Calculated properties

Compound; Space group; Case; Functional; Work function [eV]
Tl₅La₃; Cmcm; (111)-oriented surface, differently terminated; r2SCAN; 3.65
TiSiSe; I4/mmm; (001)-oriented surface; r2SCAN+rVV10; 5.04
Pd₆Sr₂Sb; C2/m; (001)-oriented surface; r2SCAN; 3.39
Pd2B; Pnnm; (110) surface; r2SCAN+rVV10; 4.42
ReHf₂; I4/mmm; (001)-oriented surface; PBE; 3.60
Re₃Mo₉Hf₄Y₂; P3̄m1; (0001)-oriented surface; PBE; 2.71
Cu₄YBa; Pmma; (010)-oriented surface; r2SCAN; 1.91
thorium disilicide (ThSi₂); P6/mmm; (101̄0)-oriented surface; r2SCAN+rVV10; 4.45